Crystal	Symmetry	System	Theory	Remark	Result
ZnInGaO4	R3m	interstitial F, in the growth that favours it most, with chemical potentials relative to the elements of -2.84 eV for F	r2SCAN with HSE06 band edges	a lower state may be missing; not checked against measurements	formation energy with Fermi level at valence band top (charge -1) 4.32 eV; formation energy with Fermi level in mid gap 2.81 eV
reaction Ni(Cp)* → Ni(cyclo[CCHCHCHCH])* + H* on Ni(111)	-	-	r2SCAN+rVV10//rev-vdW-DF2	this method puts whole depositions too far uphill	reaction energy (each species adsorbed separately) 0.00 eV
reaction MoH2(Cp)* → MoH2* + (Cp)* on Mo(321)	-	-	optB88-vdW//rev-vdW-DF2	this method puts whole depositions too far uphill	reaction energy (each species adsorbed separately) -0.35 eV
titanium aluminide	P4/mmm, No. 123	one O atom captured by the Ti monovacancy	r2SCAN+rVV10 on rescaled r2SCAN geometries	not checked against measurements; run without spin, though r2SCAN would give the crystal moments	log10 of the vacancies per host atom needed to trap half of the O (100 °C) -7.8; log10 of the vacancies per host atom needed to trap half of the O (400 °C) -4.7; log10 of the vacancies per host atom needed to trap half of the O (800 °C) -3.3
gaseous Ni(PH3)	-	name: (phosphine)nickel	ωB97M-V//ωB97X-D3(BJ)	not checked against measurements; the double hybrid and the other functionals disagree	vertical electron affinity 0.02 eV; adiabatic electron affinity 0.39 eV
Al/Sc-terminated Al3Sc(111) with adsorbed cyclo-CCCHCHCH	-	-	RPBE//rev-vdW-DF2	the same calculation in rev-vdW-DF2 missed its lab check	formation energy (against CH4(g) and H2(g)) 6.77 eV
Co	Fm-3m	Mg on Co's site	PBEsol	the same calculation in RPBE missed its lab check	relaxation volume 4.7 Å³; slope of the formation energy with tensile biaxial strain in the (111) plane -102 meV/%; slope of the formation energy with tensile strain under uniaxial stress along [100] -19 meV/%
reaction Ru(dmbd)(CO)3* → Ru(CH3C(CH2)C(CH2)CH2)(CO)3* + H* on Ru(10-15)	-	dmbd: 2,3-dimethylbutadiene	rev-vdW-DF2	this method puts whole depositions too far uphill	reaction energy (each species adsorbed separately) -0.97 eV
ZrO2:Ca (Pca2₁, 3.12% cation-site substitution, 1.56% of O sites vacant for charge balance)	-	(111) thin film under 0% epitaxial strain, equal biaxial, one Zr31CaO63 SQS supercell, single-domain, Cartesian 1 along the longest lattice vector of the polar cell, 3 along +P with fluorite as the zero of polarization	r2SCAN	not checked against measurements	piezoelectric constant e33 -1.29 C/m²; piezoelectric constant e31 -1.60 C/m²; piezoelectric constant e32 -1.82 C/m²; piezoelectric constant e15 -0.26 C/m²; piezoelectric constant e24 0.69 C/m²
the reaction CH2NH* → CHNH* + H* on Al-terminated Al3Ti(110)	-	-	rev-vdW-DF2	not checked against measurements	reaction energy (each species adsorbed separately) 0.26 eV
Si–Si bond breaking by NH3 attack on SiH2(SiH3)-SiH3 in water (cluster model for Si)	-	microsolvated by 3 additional H2O, c(etchant) = 1 mol/L, direct path without an adduct	PBE0-D3(BJ)/SMD//B3LYP-D4	this method missed its lab check; the change with temperature is unreliable	log10 of the Eyring rate per bond in s⁻¹ (80 °C, 1 mol/L of etchant) -10.3
structurally distorted (100)-oriented cubic TaN with a bare surface	-	O atom (bonded to C, and to Ta of the surface) of intact adsorbed HCOOH, θ = 0.65 nm⁻²	PBEsol ΔSCF on r2SCAN+rVV10 geometries	its lab check passed, but had no case like this; the thin slab distorts; the surface is metastable, as it has a lower form; the slab is probably too thin, so it may be 0.4 eV off; at best metastable, as a reacted form is lower	core-level O 1s binding energy (from the Fermi level, calibrated to one measured line) 531.81 eV
reactant complex of the gas-phase reaction MoO2Br2 + Si(OCH3)(OSiH3)3 → MoO2(OSi(OSiH3)3)Br + CH3Br	-	singlet; second reactant: a molecular model of a methoxy group; surface modeled: silica	ωB97X-D3(BJ)	-	C-Br distance (bond that the reaction forms) 3.42 Å; C-Br Mayer bond order (bond that the reaction forms) 0.00
alpha-quartz silica	P3221, No. 154	Pd replacing Si (Pd_Si), total magnetization (μB): 2 for q = 0, 1 for q = -1, metastable minimum for q = -1	DD-r2SCAN	the spin is unsure; a lower state was found	mass-weighted displacement ΔQ between the charge states (0/-1) 3.71 amu^½ Å; largest displacement of an atom between the charge states (0/-1) 0.31 Å
Si(100)-(2×1) with the dangling bond of every dimer atom saturated by one F	-	surface F atom (bonded to Si; level with the surface's top heavy atom; one of 8 alike)	r2SCAN ΔSCF on r2SCAN+rVV10 geometries	-	core-level F 1s binding energy (from the vacuum level, calibrated to one measured line) 691.65 eV
adsorbate-free W(110) surface	-	ordered monolayer of the amine C6H7N (R-NH2 → RNH2*, R = phenyl), grafting density 4.04 molecules/nm², 2 per simulation cell	rev-vdW-DF2	this kind of calculation missed its lab check	monolayer thickness (from the uncoated surface's top atom to the molecules', not counting H) 4.8 Å
gaseous BH2(NHtBu)	-	name: (tert-butylamino)borane	binary-encounter-Bethe (BEB) theory on Hartree-Fock orbitals with an ωB97M-V threshold	not checked against measurements	total electron-impact ionization cross section at 10 eV 0.0152 Å²; total electron-impact ionization cross section at 12 eV 0.259 Å²; total electron-impact ionization cross section at 15 eV 1.29 Å²; total electron-impact ionization cross section at 20 eV 4.52 Å²; total electron-impact ionization cross section at 30 eV 9.60 Å²; total electron-impact ionization cross section at 50 eV 13.9 Å²
silver	-	-	r2SCAN	not checked against measurements	squared Drude plasma energy 87.0 eV²
NH2* on Si-terminated TiSi(210) (cell axes b < c < a)	-	-	rev-vdW-DF2	this method missed its lab check	formation energy (against NH3(g) and H2(g)) -0.73 eV
the reaction CH3CH2CH2CH2* → CH3CH2CH2CH* + H* on Pt(111)	-	-	r2SCAN+rVV10//rev-vdW-DF2	the same calculation in rev-vdW-DF2 missed its lab check	activation barrier from the adsorbed reactant 0.65 eV
fourth transition state in the aqueous cleavage of the Si-O bond of SiF3-OB(OH)3⁻ (a cluster model of borosilicate glass) by acid hydrolysis with H3O⁺	-	3 further explicit waters, etchant at 1 mol/L, associative path; at this point: Si-O breaks	B3LYP-D4/C-PCM	-	Si-O distance (bond to the leaving group) 2.223 Å; magnitude of the imaginary frequency 123 cm-1
aqueous species BiCl(H2O)7²⁺	-	dodecahedral ligand environment, total spin 0	ωB97M-V/SMD//B3LYP-D4 with 12 explicit outer waters	-	total intrinsic atomic orbital charge on the outer waters 0.52 e
amorphous In-Ga oxide (In:Ga = 3:1)	-	O atom (bonded to 2 In and 1 Ga; 3.61 Å from the defect) at interstitial H (charge -1; as a hydroxyl; nearest metals In at 2.6 Å, In at 2.8 Å, In at 2.8 Å, In at 2.9 Å and Ga at 3.0 Å)	r2SCAN	such values missed their lab check; a learned potential made the glass; the structure isn't a minimum in HSE06; it may ionize in a larger cell; metals trap two of the electrons, and in HSE06 such forms are almost never as stable as charge +1; includes a lasting rearrangement of the glass	quadrupole coupling C_Q of ¹⁷O 5.60 MHz; field-gradient asymmetry η 0.67
gas-phase reaction InEtCl2 → InEtCl + Cl	-	-	ωB97M(2)//PBE0-D3(BJ)	not checked against measurements	bond dissociation enthalpy at 298 K 382.3 kJ/mol
a-InZnO (In:Zn = 2:1)	-	In atom (bonded to 5 O at 2.12 to 2.20 Å), sample 1, generated by quenching, no defect introduced	HSE06 on r2SCAN geometries	such values missed their lab check, which had only other elements; a learned potential made the glass	quadrupole coupling C_Q of ¹¹⁵In 246 MHz
hydroxylated α-Al2O3(0001), with 15.3 bridging OH per nm²	-	band of the bend of OH bonded to two Al (the 3rd highest in wavenumber of 4 such; 2 modes per cell) at the reacting site after the step O-H* + MoOCl4 → O-MoOCl3* + HCl, 1.4 nm² cell	PBEsol	not checked against measurements; the product may have lower forms; less sure, as it couples to atoms that were held; rough, from few k-points	infrared intensity (per cell, summed over both in-plane directions) 490 km/mol
ZrCl + Cl⁻ channel of DEA to gaseous ZrCl2	-	-	CCSD(T)//ωB97X-D3(BJ)	not checked against measurements; a ground state's spin is unsure	thermochemical threshold energy at 0 K 1.92 eV
H-covered Ge(001)-2×1, with its top layer of Si	-	band of the wag of SiH2 bonded to two Ge (2 modes per cell) at the reacting site before the step H* + H* → H2(g) (with both atoms from the first of two neighbouring top atoms that aren't dimerised (SiH-H and SiH-H); each site atom also has an outer H), cell area 2.6 nm²	r2SCAN+rVV10	-	harmonic wavenumber of the band's lowest mode 648 cm-1; harmonic wavenumber of the band's highest mode 660 cm-1
nickel monosilicide	Pnma, No. 62	freestanding 1.84-nm-thick (010)-oriented thin film, 11 atomic layers thick, top surface covered by an ordered fluorine overlayer at 3.5 atoms nm⁻²	r2SCAN	-	density of states at the Fermi level (per atom of the conductor) 0.326 states/(eV atom)
gas-phase reaction e + OAc → CH3⁺ + CO2 + 2e	-	parent molecule: the neutral radical of the acetato ligand	ωB97M-V//ωB97X-D3(BJ)	not checked against measurements	thermochemical threshold energy at 0 K 9.12 eV
amorphous TaN with one Ta atom replaced by Pt	-	avg. over sites	r2SCAN	not checked against measurements; a learned potential made the glass; some hops don't start from their lowest state; some hops end in hardly any well; sites were chosen for an easy hop of the host's atom	barrier to hop into a neighbouring Ta vacancy 0.73 eV
breaking of the Si–O bond in the SiO2 model compound SiF3-OSi(OH)3 by HF combined with HCl under aqueous conditions	-	3 additional explicit water molecules, 1 M preassociated etchant, associative pathway	r2SCAN-D4/SMD//B3LYP-D4	this method missed its lab check	Gibbs energy of the fourth transition state relative to the separated reactants (Si-O breaks, 25 °C) 23.3 kJ/mol; Gibbs energy of the product complex relative to the separated reactants (25 °C) 19.2 kJ/mol